* boron nitride (F-43m, #216), defect pair of substitutional silicon on the boron site and a nitrogen-site vacancy (SiB–VN), charge -1, spin 1/2, about C1 symmetry, nucleus: B with 3 N at 1.54 to 1.56 Å and 1 Si at 2.14 Å, with the most spin: r2SCAN on HSE06 geometries quadrupole coupling eQVzz/h of ¹¹B 0.44 MHz, net spin on the atom (in its Voronoi cell) 0.380 electrons